DFT results

Compound, System, Functional, Remark, Result
3-atom Mn cluster on Si(100)-(2×1):H with one H on each dimer atom, "lowest form found, including any reaction with the surface", r2SCAN+rVV10, "it reacts with the surface, and a lower structure may well be missing", "minimum Mn–Mn distance within the cluster 2.62 Å; closest contact with a surface H atom 1.74 Å; net Bader charge of the cluster 2.19 e; μ_spin(cluster), Hirshfeld 10.7 μ_B; cluster–substrate binding energy excluding the relaxation of the detached cluster (positive = bound) 4.82 eV"
2-atom Mn cluster on TiN(111) capped by 1 ML O occupying the N sites of the following layer, lowest heaped or upright form, r2SCAN+rVV10, an idealized termination, "minimum Mn–Mn distance within the cluster 2.60 Å; closest contact with a surface O atom 2.05 Å; net Bader charge of the cluster 1.33 e; μ_spin(cluster), Hirshfeld 0.2 μ_B; cluster–substrate binding energy excluding the relaxation of the detached cluster (positive = bound) 3.37 eV"
a 3-atom Mn cluster on Cu(100), lowest flat-lying form, r2SCAN+rVV10, -, "minimum Mn–Mn distance within the cluster 2.70 Å; closest contact with a surface Cu atom 2.46 Å; net Bader charge of the cluster 1.30 e; μ_spin(cluster), Hirshfeld 4.7 μ_B; cluster–substrate binding energy excluding the relaxation of the detached cluster (positive = bound) 7.34 eV"
"a 2-atom Mn cluster on bare θ-TaN(0001), ending in Ta", lowest flat-lying form, DFT-PBEsol, its magnetic state differs between methods, "minimum Mn–Mn distance within the cluster 2.15 Å; closest contact with a surface Ta atom 2.44 Å; net Bader charge of the cluster -0.54 e; μ_spin(cluster), Hirshfeld 4.7 μ_B; cluster–substrate binding energy excluding the relaxation of the detached cluster (positive = bound) 7.44 eV"
cluster of 2 Mn atoms on a single layer of 1T-PtSe2, lowest heaped or upright form, r2SCAN+rVV10, "the heaped form may be barely stable, or a saddle; its magnetic state differs between methods", "minimum Mn–Mn distance within the cluster 2.79 Å; closest contact with a surface Se atom 2.48 Å; net Bader charge of the cluster 0.98 e; μ_spin(cluster), Hirshfeld 9.7 μ_B; cluster–substrate binding energy excluding the relaxation of the detached cluster (positive = bound) 2.06 eV"